DFT results

DFT-r2SCAN predicts that La3CmO4Cl4 (Pmm2) has a DOS effective mass md* of the conduction band of 0.92 m_e, an effective conduction band density of states (300 K) of 2.2e+19 cm⁻³, an energy distance to the next-lowest conduction band with the same spin orientation of 0.25 eV, a hole effective mass mp* of 20 m_e, a mh* (DOS) of 19 m_e and an effective density of states in the valence band at 300 K of 2.1e+21 cm⁻³.